DFT results

We ran ωB97X-D3(BJ) on the reactant complex of the gas-phase abstraction Rh(MeCp)(chd) + OH → Rh(cyclo[CH2CHCHCHCHCH])(MeCp) + H2O (doublet; chd: 1,3-cyclohexadiene) and found that its carbon–hydrogen distance for the bond that the reaction cleaves is 1.10 Å, its C-H MBO (bond broken on reaction) is 0.92, its O–H distance (bond formed in the reaction) is 2.36 Å and its MBO(O–H) for the bond formed during the reaction is 0.00.
We ran ωB97X-D3(BJ) on the transition state of the gas-phase oxidative addition Ir(hfac)(CO) + CH4 → IrH(hfac)(CH3)(CO) (singlet path, step 2 of 2; hfac: hexafluoroacetylacetonate) and found that its carbon–hydrogen distance for the bond that the reaction cleaves is 1.43 Å, its C-H MBO (bond broken on reaction) is 0.37, its Ir–C distance (bond formed in the reaction) is 2.16 Å, its MBO(Ir–C) for the bond formed during the reaction is 0.68, its Ir–H distance (bond formed in the reaction) is 1.59 Å and its MBO(Ir–H) for the bond formed during the reaction is 0.65.
When the gas-phase abstraction Ru(CH2CHCH2)2(cod) + H → Ru(cyclo[CH2CH2CHCHCH2CHCHCH])(CH2CHCH2)2 + H2 (cod: 1,5-cyclooctadiene) is calculated with ωB97X-D3(BJ), the distance between the C and H atoms of the reacting bond in the first reactant is 1.11 Å, the C-H Mayer BO (reacting bond, reactant 1) is 0.94, the Ru partial charge in the first reactant (Hirshfeld scheme) is 0.40 e and the q$_{Hirshfeld}$(C) at the reaction site in the first reactant is -0.08 e.
When the gas-phase abstraction Ru(MeCp)2 + Cl → Ru(cyclo[C(CH2)CHCHCHCH])(MeCp) + HCl is calculated with ωB97X-D3(BJ), the distance between the C and H atoms of the reacting bond in the first reactant is 1.10 Å, the C-H Mayer BO (reacting bond, reactant 1) is 0.96, the Ru partial charge in the first reactant (Hirshfeld scheme) is 0.30 e and the q$_{Hirshfeld}$(C) at the reaction site in the first reactant is -0.11 e.